{"compound": "AgZn2InS4", "space_group": "I-42m", "method": "PBEsol+D3(BJ)", "ΔEf [eV/atom]": -0.7}
{"compound": "Sn2Ge2Te5Se3", "space_group": "P1", "method": "OFR2", "remark": "doubtful: it includes the strain energy of another functional's geometry", "ΔEf [eV/atom]": -0.1}
{"compound": "Cu2CdSnSSe3", "space_group": "Cm, No. 8", "method": "r2SCAN+rVV10", "ΔEf [eV/atom]": -0.5}
{"compound": "ordered Sn0.375Si0.625", "space_group": "R3m, No. 160", "method": "SCAN", "remark": "doubtful: it includes the strain energy of another functional's geometry", "ΔEf [eV/atom]": 0.2}